Calculated properties

aqueous conversion of [RuO2(C4H4O6)(H2O)] (trigonal bipyramidal, triplet, ligand bound by 1 alcohol O and 1 carboxyl O, protonated at alcohol O and carboxyl O) to [RuO(C4H4O6)(OH)2] (square pyramidal, singlet, ligand bound by 2 alcohol O, protonated at carboxyl O ×2), balanced by liquid water; ligand, in any protonation state: L-tartrate / r²SCAN-D4/SMD//B3LYP-D4 with no outer waters (remark: not checked against measurements) / standard Gibbs free energy change at 25 °C -19.9 kJ/mol
aqueous conversion of [Fe(H3SiO4)(OH)(H2O)4] (octahedral, quintet, ligand bound by 1 O, protonated at O ×3) to [Fe(H3SiO4)(OH)(H2O)2] (tetrahedral, quintet, ligand bound by 1 O, protonated at O ×3), balanced by liquid water; ligand, in any protonation state: silicate / PBE0-D3(BJ)/SMD//B3LYP-D4 with no outer waters (remark: not checked against measurements) / standard Gibbs free energy change at 25 °C -12.1 kJ/mol
aqueous conversion of [Pt(C5H7O2)(OH)3(H2O)2] (octahedral, singlet, ligand bound by 1 C) to [Pt(C5H7O2)(OH)3(H2O)] (octahedral, singlet, ligand bound by 2 carbonyl O), balanced by liquid water; ligand, in any protonation state: acetylacetonate / r²SCAN-D4/SMD//B3LYP-D4 with no outer waters (remark: not checked against measurements) / standard Gibbs free energy change at 25 °C -36.2 kJ/mol
the aqueous conversion of [Bi(C2H4NO2)2(H2O)3]⁺ (roughly pentagonal bipyramidal, singlet, ligand bound by 2 amine N and 2 carboxyl O) to [Bi(C2H4NO2)(C2H5NO2)(OH)(H2O)3]⁺ (pentagonal bipyramidal, singlet, ligand bound by 1 amine N and 2 carboxyl O, protonated at amine N), balanced by liquid water; ligand, in any protonation state: glycinate / PBE0-D3(BJ)/SMD//B3LYP-D4 with no outer waters (remark: not checked against measurements) / standard Gibbs free energy change at 25 °C 13.3 kJ/mol